First-principles data

Crystal; Space group; System; Method; max. atomic spin moment ms [Bohr magnetons]
Mn2VPO7; Cm, monoclinic; -; DFT-r2SCAN; 4.193
SrMoGeO5; C2/c; neutral O vacancy (site 1 of 3), 32-atom cell; DFT-r2SCAN; 1.701
MgMn4O8; C2, monoclinic; -; DFT-r2SCAN; 3.598
Mg5VO6; C2/m; (010) surface, 13.4 Å film; DFT-r2SCAN; 2.373
Gd2OS2; P21/c, monoclinic; (0 1 0) slab, 10.4 Å film; DFT-PBEsol; 6.852
BaIrSbO6; P312, trigonal; (11-20) slab, 5.3 Å film; GAM; 0.000
H4CoO2Br2; C2/m, monoclinic; -; DFT (LDA); 2.509
Ga7AlP4As4; R3m, rhombohedral; neutral vacant arsenic site (site 3 of 4), 48-atom cell; SCAN; 0.097